Calculated properties

Q: What does r²SCAN+rVV10 give for the reaction Sr-O + NH3 → Sr-NH2 + H-O of one molecule with one Sr-O bond in SrTiO3 in non-crystalline form (at one 2.54 Å bond picked for a low transition state, with the attacked Sr bonded to 6 O, and the leaving O to 1 Ti and 3 Sr at angles of 98°, 109° and 133° to the bond, at the transition state) (remark: a learned potential made the glass; other bonds change too; the attacked bond doesn't fully break)?
A: The net atomic charge on the attacked Sr (Bader) is 1.62 e, the q_Bader(leaving O) is -1.37 e, the QTAIM charge of the molecule's N atom is -1.42 e and the Bader charge of the transferred hydrogen is 0.55 e.